rev-vdW-DF2 predicts that the reaction Al(acac)(CH3)* → Al(CH3)* + acac* on Co(0001) (acac: acetylacetonate) (remark: this method missed its lab check) has an intrinsic activation energy of the surface step, from the adsorbed reactant of 0.99 eV.